Simulation summary

Compound; Symmetry; Case; Method; Remark; Near-Fermi-level density of states (DOS, window half-width ≈ 0.4 eV) [states/eV per atom]
Y2Sc2In2O; I4/mmm; -; SCAN; doubtful: the average over energy may be far from the value at the Fermi level itself, and can even change the other way; 0.517
Au₅Cu₄Al; P4/mmm; neutral Au_Cu (next to 1 Al, 8 Au and 5 Cu), 40-site supercell; r²SCAN; -; 0.274
Sc3SiC; Pm-3m; In substituting for Si, 12.5% In; HSE; -; 0.334
MgZr₃Pt₂PdIn₂; Cm; -; r²SCAN; -; 0.446
RuIr; Cm; Pt_Ru (site 5 of 5), 1 in every 15 substituted; HSE; -; 0.762
Mg₃Sc₃Rh₂; P6̄2m; neutral Va_Sc, 24-site supercell; GGA-PBEsol; -; 0.715
ZnMnAsO; P4/nmm; -; MS-B86bl; doubtful; 0.323
Ti₆TaAlC₄; P6̄m2; neutral Hᵢ, 48-site supercell; HSE12s; -; 0.362